First-principles data

amorphous Sb17Ge5Se78 | r2SCAN+rVV10 (remark: a learned potential made the glass; this method failed its lab check; its conductivities tend to be low) | Allen-Feldman thermal conductivity at 100 K 0.127 W m⁻¹ K⁻¹ | Allen-Feldman thermal conductivity at 150 K 0.133 W m⁻¹ K⁻¹ | Allen-Feldman thermal conductivity at 200 K 0.135 W m⁻¹ K⁻¹ | Allen-Feldman thermal conductivity at 250 K 0.136 W m⁻¹ K⁻¹ | Allen-Feldman thermal conductivity at 400 K 0.137 W m⁻¹ K⁻¹ | Allen-Feldman thermal conductivity at 500 K 0.138 W m⁻¹ K⁻¹
a-Ge–Te (33 at.% Ge and 67 at.% Te) | r2SCAN+D3 (remark: a learned potential made the glass) | energy of formation (E_form) 0.052 eV atom⁻¹
a-Al0.68Si0.32Ox | r2SCAN+rVV10 (remark: a learned potential made the glass; this method failed its lab check; its conductivities tend to be low) | κ at room temperature in the Allen-Feldman model 1.20 W m⁻¹ K⁻¹ | Dth at room temperature 0.547 mm²/s
a-Hf-Zr-O-N (cation ratio Hf:Zr = 79:21, N/(N+O) = 0.07) | r2SCAN+rVV10 (remark: a learned potential made the glass; this method failed its lab check; its conductivities tend to be low) | Allen-Feldman thermal conductivity at 100 K 0.428 W m⁻¹ K⁻¹ | Allen-Feldman thermal conductivity at 150 K 0.591 W m⁻¹ K⁻¹ | Allen-Feldman thermal conductivity at 200 K 0.714 W m⁻¹ K⁻¹ | Allen-Feldman thermal conductivity at 250 K 0.804 W m⁻¹ K⁻¹ | Allen-Feldman thermal conductivity at 400 K 0.949 W m⁻¹ K⁻¹ | Allen-Feldman thermal conductivity at 500 K 0.993 W m⁻¹ K⁻¹